Calculated properties

We ran r²SCAN+rVV10 on a substitutional Sn impurity at the Mo site in 2H-MoS₂ (remark: this charge state isn't settled) and found that its distance from the Sn atom to its nearest neighbour, S (charge 0) is 2.52 Å and its displacement of the Sn atom from the lattice site (charge 0) is 0.04 Å.